hydroxylated α-Al2O3(0001), with 15.3 bridging OH per nm², Al atom (in CH4AlO; bonded to O and C, and to 2 O of the surface) of the adsorbed product of the step O-AlMe2* + H2O → O-AlMe(OH)* + CH4 (earlier: AlMe3 monomer binds at O-H and loses Me as CH4), coverage 0.73 per nm² / r²SCAN ΔSCF on r²SCAN+rVV10 geometries (remark: its lab check passed, but had no case like this; its calibration, in a metal, may not carry over; the product may have lower forms) / aluminum 2p3/2 ionisation energy referred to the adsorbate-free surface's vacuum level after calibration against a single measured line 77.33 eV
clean RuAl(110), surface Al atom (bonded to 6 Ru and 4 Al, and to Si of the adsorbate; 0.1 Å above the adsorbate-free surface's top heavy atom) beside intact adsorbed SiI4, areal coverage of 1.00 per square nanometer / r²SCAN ΔSCF on r²SCAN+rVV10 geometries (remark: its lab check passed, but had no case like this; its calibration, in a metal, may not carry over; at best metastable, as a reacted form is lower) / Al 2p3/2 binding energy (referenced to the Fermi level, calibrated to one measured line) 71.89 eV
clean AlN(10-10), surface Al atom (bonded to 3 N, and to O of the adsorbate; 0.1 Å below the adsorbate-free surface's top heavy atom) beside intact adsorbed EtOH, areal coverage of 1.08 per square nanometer / HSE06 ΔSCF on r²SCAN+rVV10 geometries (remark: its lab check passed, but had no case like this; its calibration, in a metal, may not carry over; at best metastable, as a reacted form is lower) / aluminum 2p3/2 ionisation energy referred to the adsorbate-free surface's vacuum level after calibration against a single measured line 78.06 eV
bare Al(111), surface Al atom (bonded to 9 Al, and to Cl of the adsorbate; 0.1 Å above the adsorbate-free surface's top heavy atom) beside reacted SiCl4 (split into Cl3Si (on Al) and Cl (on Al)), coverage 0.91 per nm² / RPBE ΔSCF on r²SCAN+rVV10 geometries (remark: its lab check passed, but had no case like this; other products may be lower) / Al 2p3/2 binding energy (referenced to the Fermi level, calibrated to one measured line) 72.99 eV / binding energy offset of the aluminum 2p3/2 photoemission peak from the substrate's own peak 0.34 eV
Si(100)-(2×1), with one H on each dimer atom, Al atom (bonded to H and 3 Cl) of intact adsorbed AlCl3, coverage 0.85 per nm² / HSE06 ΔSCF on r²SCAN+rVV10 geometries (remark: its lab check passed, but had no case like this; its calibration, in a metal, may not carry over) / aluminum 2p3/2 ionisation energy referred to the adsorbate-free surface's vacuum level after calibration against a single measured line 79.85 eV
clean NiAl(110), surface Al atom (bonded to 6 Ni and 4 Al, and to B of the adsorbate; level with the adsorbate-free surface's top heavy atom; one of 2 alike) beside reacted B2H6 (split into B2H5 (on Al and Ni) and H (on Ni)), areal coverage of 1.08 per square nanometer / PBEsol ΔSCF on r²SCAN+rVV10 geometries (remark: its lab check passed, but had no case like this; its calibration, in a metal, may not carry over; other products may be lower) / Al 2p3/2 binding energy (referenced to the Fermi level, calibrated to one measured line) 72.72 eV
SiO2(101) (α-cristobalite, single SiOH: 4.9 nm⁻²), Al atom (bonded to 3 C, and to O of the surface) of intact adsorbed Al2Me6, areal coverage of 0.61 per square nanometer / r²SCAN ΔSCF on r²SCAN+rVV10 geometries (remark: its lab check passed, but had no case like this; partly dissociated, with a bond stretched by over 18%; its calibration, in a metal, may not carry over) / aluminum 2p3/2 ionisation energy referred to the adsorbate-free surface's vacuum level after calibration against a single measured line 78.44 eV
NH2- and NH-covered beta-phase Si3N4(0001) (6.0 and 6.0 per nm², respectively), Al atom (in CH3AlCl; bonded to C and Cl, and to 3 N of the surface) of the adsorbed product of the step N-H* + AlMe2Cl → N-AlMeCl* + CH4, areal coverage of 0.67 per square nanometer / PBEsol ΔSCF on r²SCAN+rVV10 geometries (remark: its lab check passed, but had no case like this; its calibration, in a metal, may not carry over; the product may have lower forms) / aluminum 2p3/2 ionisation energy referred to the adsorbate-free surface's vacuum level after calibration against a single measured line 77.39 eV
monoclinic HfO2(-111) hydroxylated to 2.3 bridged and 2.3 terminal OH groups/nm², Al atom (bonded to 2 C and Cl, and to O of the surface) of intact adsorbed AlMe2Cl, areal coverage of 0.76 per square nanometer / HSE06 ΔSCF on r²SCAN+rVV10 geometries (remark: its lab check passed, but had no case like this; its calibration, in a metal, may not carry over) / aluminum 2p3/2 ionisation energy referred to the adsorbate-free surface's vacuum level after calibration against a single measured line 78.10 eV